formula & space group & system & method & result \\
\hline
TaTe$_3$(010) slab & #63 & Te termination above 2 Te & r2SCAN+rVV10 & work function φ 4.97 eV \\
A-type Y2O3 & P-3m1 & interstitial Y, in the growth that favours it most & r2SCAN with HSE06 band edges & E$_{form}$ (E$_F$ at midgap) 1.04 eV \\
Sr$_2$Fe$_3$O$_3$Se$_2$(110) slab & #55 & Fe termination above O, from the bulk band edges & r²SCAN & E$_{vac}$ − E$_{VBM}$ 4.40 eV \\
Ag$_2$Cu(NO$_3$)$_4$(001) slab & #2 & O (out of NO) termination above O (out of NO), half a plane of O, N (out of NO), N, 2 O, Ag, Cu, Ag, 2 O, N, NO, 4 O, NO, O, NO and O and, on the other side, O (out of NO) termination above half a plane of O, N (out of NO), O, N (out of NO) and O & r²SCAN & mean specific surface energy 0.22 J m-2; height of occupied surface states above the valence-band maximum (VBM) 0.19 eV; mean tensile surface stress τ (in-plane average) 0.2 N/m \\